Calculated properties

Within BEEF-vdW on rescaled rev-vdW-DF2 geometries, substitutional Si at a site 2.3 Å below the Pt(111) surface (remark: the same calculation in rev-vdW-DF2 missed its lab check on pure metals) is found to have a substitutional energy of Si at the Pt site (μ_Si and μ_Pt from the pure solids) of -1.43 eV and a seg. energy (ref. like site at depth 4.6 Å, negative favors this site) of -0.16 eV.

Within PBEsol ΔSCF on HSE06 geometries, an Al atom (bonded to 3 O at 1.77 to 1.78 Å and 1 Si at 2.39 Å; 1.6 Å from the defect's centre; 2.0 Å into the amorphous Al2O3 from the interface) at an O vacancy (charge 0; 0.6 Å into the amorphous Al2O3 from the interface) in a stack of amorphous Al2O3 on amorphous SiO2 (remark: atoms' shifts narrowly missed their lab check; one small model of the interface; the frozen core made Al's shifts 12% off in test molecules) is found to have an aluminum 2p binding energy minus its average over the interior of the amorphous Al2O3 lacking the defect of -0.91 eV, an aluminum 2p chemical shift excluding final-state screening, referred to the average photoemission line inside the amorphous Al2O3 film without the defect of -0.63 eV and a total minus initial-state Al 2p BE shift, both measured from the mean line inside the amorphous Al2O3 with the defect absent of -0.28 eV.